Simulation summary

Q: What does DFT-r2SCAN give for orthorhombic Cu2NaO2 (No. 62)?
A: The one-dimensional rms displacement of Na atoms at 298 K is 0.101 angstrom, the one-dimensional rms displacement of Cu atoms at 298 K is 0.093 angstrom and the one-dimensional rms displacement of O atoms at 298 K is 0.089 angstrom.

Task: estimate the DFT-r2SCAN result for Rb2SnSi3O9 (P63/m).
Answer: one-dimensional rms displacement of Rb atoms at 298 K 0.120 angstrom, one-dimensional rms displacement of Sn atoms at 298 K 0.065 angstrom, one-dimensional rms displacement of Si atoms at 298 K 0.068 angstrom and one-dimensional rms displacement of O atoms at 298 K 0.100 angstrom